DFT results

Within PBEsol+DMFT, a (10-11)-oriented MgNi2In4 surface (R-3m) (11.1 Å thick film) is found to have a computed band gap of 0.0 eV.
Within HSE06 hybrid DFT, ZrTi5C6 (C2/m) is found to have a computed band gap of 0.0 eV.